DFT results

CoCl2 (10-14), reaction Co* + Cl* + HBr(g) → CoBr* + HCl(g) at a top Co atom (originally bonded to 5 Cl), cell area 1.49 nm² by r2SCAN+rVV10 (remark: not checked against measurements) → ligand-uptake reaction energy -0.13 eV